Formula & Space group & Theory & Remark & Excess enthalpy over a mechanical mixture of P21/c BaSnS$_{2}$ and P21/c BaPbS$_{2}$ [meV/atom] \\
\hline
triclinic Ba$_{4}$SnPb$_{3}$S$_{8}$ & P1, no. 1 & HSEsol & doubtful: it includes the strain energy of another functional's geometry & 0.474 \\